Calculated properties

r²SCAN+rVV10 run on amorphous SiO₂ with 4.1 OH groups/nm², surface O atom (bonded to H and Si, and to Mg of the adsorbate; 0.4 Å below the adsorbate-free surface's top heavy atom; one of 2 alike) beside intact adsorbed MgCp2, adsorption density 0.69 nm⁻² (remark: one small patch, and a learned potential made the glass; the surface is metastable, as it has a lower form; partly dissociated, with a bond stretched by over 18%) finished: length of the O–H bond = 1.00 Å, length of the O–Si bond = 1.64 Å, O–Mg(ads) bond length = 2.09 Å
r²SCAN+rVV10 run on clean (001)-oriented monoclinic ZrO₂ surface, surface O atom (bonded to H and 2 Zr; 0.1 Å below the adsorbate-free surface's top heavy atom) beside reacted MeOH (split into CH3O (on Zr) and H (on O)), adsorption density 0.93 nm⁻² (remark: the surface is metastable, as it has a lower form; other products may be lower) finished: length of the O–H bond = 0.97 Å, shortest O–Zr bond length = 2.16 Å, longest O–Zr bond length = 2.44 Å
r²SCAN+rVV10 run on amorphous HfO₂ with 6.7 OH groups/nm², surface O atom (bonded to H and Hf, and to Sn of the adsorbate; level with the adsorbate-free surface's top heavy atom; one of 2 alike) beside intact adsorbed SnCl4, adsorption density 0.84 nm⁻² (remark: one small patch, and a learned potential made the glass) finished: length of the O–H bond = 0.97 Å, length of the O–Hf bond = 2.15 Å, O–Sn(ads) bond length = 2.13 Å